NbTaCSi (R3m), keeping the HfTaCSi lattice by PBE → average nearest-neighbour interatomic distance 2.354 Å, Nb-site bond length averaged over the 3 nearest neighbours 2.208 Å
NiRu3Si8 (Pm-3m) by LAK → average volume per atom 14.6 A^3/atom